The initial uptake of PH3 with no inhibitor on bare Si(100), with buckled dimers (p(2×2)) versus dried amorphous SiO2, with strained, exposed Si and 1.4 free OH per nm² (precursor at 10 Pa) was studied in transition-state theory on HSE06-D3(BJ)//r2SCAN+rVV10 (no better than guessing on published processes) (remark: r2SCAN+rVV10 missed its lab check on sticking probabilities; first steps on ideal surfaces, not a film's selectivity; one patch of a glass that a learned potential made; the limits are for a further step that takes 1 s or no time; the slab has a lower form; this approach missed its lab check on selectivity; uptake on bare Si may be too low), where its lower bound on the number of orders of magnitude by which the uptake rate on bare Si exceeds that on dried SiO2 at 400 °C equals 5.7, its lower bound on the number of orders of magnitude by which the uptake rate on bare Si exceeds that on dried SiO2 at 500 °C equals 3.8, its lower bound on the number of orders of magnitude by which the uptake rate on bare Si exceeds that on dried SiO2 at 600 °C equals 2.0, its high end of the range of log10 uptake rate ratios for bare Si over dried SiO2 at 400 °C equals 6.8, its high end of the range of log10 uptake rate ratios for bare Si over dried SiO2 at 500 °C equals 8.0 and its high end of the range of log10 uptake rate ratios for bare Si over dried SiO2 at 600 °C equals 8.8.